We ran PBEsol on the (100) surface of LaNi2BiAs (P4/nmm) (6.6 Å film) and found that its calculated energy gap is 0.0 eV. We ran r²SCAN on the (11-20) surface of KLuO2 (R-3m) (6.7 Å film) and found that its calculated energy gap is 2.7 eV. We ran r²SCAN on CrRh2 (I4/mmm, No. 139) and found that its calculated energy gap is 0.0 eV. We ran r2SCAN+D3(BJ)-ATM on LaYCu2Si2 (P-3m1, No. 164) and found that its calculated energy gap is 0.0 eV. When a (110) film of Mg4AgIn5 (≈9 Å thick, In → Sn substitution at the outermost In sites) is calculated with HSE06, the calculated energy gap is 0.0 eV. When a (11-20) film of SrRh2Zn (with a thickness of about 11 Å, orientation given in the ordered crystal's own axes) is calculated with HISS, the calculated energy gap is 0.0 eV. We ran HSE06 on the (110) surface of NbRuRhAl (P4mm) (4.2 Å film) and found that its calculated energy gap is 0.0 eV. We ran GAM on the Au3CuGa2 (001) surface (Pmmn, No. 59) (film 10.8 angstroms in thickness) and found that its calculated energy gap is 0.0 eV. When the (110) surface of Y3PdZn2 (P4/mmm) (7.5 Å film) is calculated with PBEsol, the calculated energy gap is 0.0 eV. We ran PBEsol on the CaAuBi2 (100) surface (I4/mmm, No. 139) (film 7.0 angstroms in thickness) and found that its calculated energy gap is 0.0 eV. When the Ag8Zn2Ga (001) surface (C2/m, No. 12) (film 12.2 angstroms in thickness) is calculated with HSE06, the calculated energy gap is 0.0 eV. We ran MS0 on Fe6MnCo2 (R-3, No. 148) and found that its calculated energy gap is 0.0 eV. We ran HSE06+D3 on Al2Te5 (C2/m, No. 12) and found that its calculated energy gap is 1.5 eV. When SrZn2F6 (P-31m, No. 162) is calculated with HISS, the calculated energy gap is 8.2 eV. When La2AlSi (P2_1/m, No. 11) is calculated with OFR2, the calculated energy gap is 0.0 eV. We ran GW (G₀W₀@r2SCAN) on a (010) film of TlF (~9 Å thick) and found that its calculated energy gap is 5.1 eV. We ran HSE06 on the LaHfRh2 (110) surface (P4/mmm, No. 123) (film 6.9 angstroms in thickness) and found that its calculated energy gap is 0.0 eV. We ran r2SCAN+D3(BJ) on Ti3Nb2 (I4/mmm, No. 139) and found that its calculated energy gap is 0.0 eV. We ran HSE06 on the Pd2AuBi4 (10-11) surface (R-3m, No. 166) (film 11.8 angstroms in thickness) and found that its calculated energy gap is 0.0 eV. When Sc6Bi2SbSe3 (C2/m, No. 12) is calculated with HSE06, the calculated energy gap is 0.0 eV. We ran HSE06 on the (001) face of aragonite (CaCO3) (film 15.9 angstroms in thickness) and found that its calculated energy gap is 5.5 eV. We ran MS-PBEl on Cs2AgAs (Cmcm, No. 63) and found that its calculated energy gap is 1.4 eV. We ran MGGAC on the BeZn2S3 (010) surface (Imm2, No. 44) (film 5.5 angstroms in thickness) and found that its calculated energy gap is 3.3 eV. We ran HSE12s on Ra2GeO4 (I4/mmm) and found that its calculated energy gap is 4.1 eV. When SnS2 (Fm-3m) is calculated with r²SCAN, the calculated energy gap is 0.0 eV. Measurements on SnS2 (P-3m1) find a band gap of 2.2 eV (298 K, direct). We ran r²SCAN on the CaSn2Te3 (001) surface (Immm, No. 71) (film 13.4 angstroms in thickness) and found that its calculated energy gap is 0.4 eV. When LaIrAl2 (Cmcm, No. 63) is calculated with optB88-vdW, the calculated energy gap is 0.0 eV. We ran HISS+SOC on the (110) surface of Fr2ScAgCl6 (Fm-3m) (14.7 Å film) and found that its calculated energy gap is 5.4 eV. When L21 HoAu2In is calculated with HSE06, the calculated energy gap is 0.0 eV. When Ru2Cu3Al5 (C2/m, No. 12) is calculated with HSE06, the calculated energy gap is 0.0 eV. When In4N3As (P3m1, No. 156) is calculated with HSE06, the calculated energy gap is 0.0 eV. When the Cs2BeO2 (010) surface (C2/m, No. 12) (film 8.8 angstroms in thickness) is calculated with PBEsol, the calculated energy gap is 2.0 eV.